Compound	Space group	Functional	net spin moment [Bohr magnetons per atom]
KPt3Cu2	P6/mmm	DFT (r2SCAN)	0.00
CsTlMnCl6	F-43m	PBE+U	0.00